alpha-quartz SiO2 (space group P3221, No. 154), Mg_Si-V_O, charge -1, spin 1/2, about C1 symmetry, nucleus: O with 1 Si at 1.56 Å and 1 Mg at 1.84 Å, 3.38 Å from the atom with the most spin
functional: r2SCAN on HSE06 geometries
¹⁷O quadrupolar coupling constant C_Q: -2.41 MHz
spin density integrated over the atom's Voronoi cell: 0.023 electrons

titanium-doped HfO2 in the polar Pca2_1 phase, Ti on 6.25% of cation sites, clamped to the polar phase's (111) plane at +1% biaxial strain, in its own lowest orientation, one quasi-random Hf30Ti2O64 cell
functional: HSE06 on r2SCAN+rVV10 geometries
remark: not checked against measurements
calculated E_g (counting any defect levels): 4.66 eV

4H-SiC, As_Si-V_Si, 4H polytype, charge -2, spin 1/2, on the quasi-cubic site of Si and the quasi-cubic site of Si, about C1 symmetry, nucleus: Si with 4 C at 1.83 to 1.90 Å, 1.83 Å from the atom with the most spin
functional: HSE06
spin density integrated over the atom's Voronoi cell: 0.006 electrons
s-orbital spin population in the atom's PAW sphere: -0.004 electrons
p-orbital spin population in the atom's PAW sphere: -0.008 electrons
atomic d spin population ρ_d (PAW sphere): 0.011 electrons

the gas-phase protolysis In(CH3)3 + CH3OH → In(CH3O)(CH3)2 + CH4
functional: ωB97X-D3(BJ)
length of the new indium–oxygen bond in the first reaction product: 2.00 Å
Mayer bond order between the newly bonded In and O atoms in the first product: 0.88
Hirshfeld partial charge on the In atom of the first product: 0.66 e
H–C internuclear separation for the new bond in the second-listed product: 1.10 Å
MBO(H–C) for the new bond in the second product: 1.00

a-SiOₓ (x = 1.5, Si44O66 model), reaction Si-Si + HF → Si-F + H-Si of one molecule with one Si-Si bond, at one 2.42 Å bond picked for a low transition state, with the attacked Si bonded to 2 O and 2 Si, and the leaving Si to 2 O and 2 Si at angles of 101°, 105° and 125° to the bond
functional: r2SCAN+rVV10
remark: this method missed its lab check on reaction energies; the glass is a bond-switching model
net reaction energy E_rxn (reference: molecule in vacuum and empty glass matrix, negative values favorable): -1.87 eV

the gas-phase dissociative electron attachment e⁻ + ZnEt(OSiH3) → Zn(OSiH3) + C2H5⁻
functional: CCSD(T)//ωB97X-D3(BJ)
remark: not checked against measurements
thermodynamic threshold (T = 0 K): 3.36 eV

SiHF3(ads) → SiF3(ads) + H(ads) on the Ir(211) surface
functional: harmonic transition-state theory on RPBE//rev-vdW-DF2
remark: it probably has a faster way to split; DFT didn't follow the whole path
300 °C reverse rate constant per site at unit coverages, log10(k/s⁻¹): -9.9
log10 of the reactive sticking probability at 300 °C: -12.7

W at the Σ11 (113)[1-10] symmetric tilt grain boundary in fcc Rh, substituting for Rh, 8.35 solute atoms per nm²
functional: r2SCAN + Landauer transport
remark: this method missed its lab check on pure metals' clean boundaries; the solute hardly binds there; the solute's site lies off the boundary plane; may not be converged
added area-specific resistance vs. the undoped boundary: 0.555 fΩ m²
Sharvin-corrected specific resistance: 0.749 fΩ m²
mean electron reflectance: 63.8 %
Landauer–Büttiker conductance per unit area: 0.8521 ×10¹⁵ S/m²

gaseous AlBr3(NHMe2)⁺, doublet, cation of: tribromo(dimethylamine)aluminium
functional: ωB97X-D3(BJ)
highest Hirshfeld spin population among the bromine atoms: 0.49
Hirshfeld spin population on the dimethylamine ligand: 0

Si(100)-(2×1), with one Cl on each dimer atom, etch step (*Si)2(*SiCl)Si• + COF2(g) → (*Si)2(*SiCl)SiF + COF(g) (the dangling bond taking F from COF2), 1.18 nm² cell
functional: HSE06-D3(BJ)//r2SCAN+rVV10
remark: its k-points omit Γ, so the gap may be too wide
calculated band gap of the thin slab before the reaction step, including surface states: 1.48 eV
highest occupied level of the slab relative to the vacuum level before reaction: -6.32 eV
pre-reaction lowest unoccupied energy level of the slab with respect to vacuum: -4.84 eV
calculated thin-slab band gap including surface states at the transition state: 0.73 eV

amorphous indium-zinc oxide (2:1 In:Zn), Zn atom (bonded to 4 O at 1.97 to 2.07 Å), defect-free, quenched sample 2
functional: r2SCAN with semicore states
remark: such values missed their lab check; a learned potential made the glass
C_Q(⁶⁷Zn): -18.8 MHz

PtCu3 (space group Pm-3m)
functional: r2SCAN (VASP)
remark: not checked against measurements
ρλ at constant λ: 8.54 ×10⁻¹⁶ Ω m²